* antipolar orthorhombic (Pbca) Hf0.5Zr0.5O2 with Y on 6.25% of the cation sites, compensating vacancies on 1.56% of the O sites and uncompensated vacancies on 1.56% of the O sites, stress-free, one quasi-random Hf15Zr15Y2O62 cell: r2SCAN+rVV10 CN_eff(Y) 5.9, mean bond distance of Y to its bonded neighbours 2.246 Å, CN_eff(Hf) 6.7, mean bond distance of Hf to its bonded neighbours 2.131 Å, CN_eff(Zr) 6.6, mean bond distance of Zr to its bonded neighbours 2.146 Å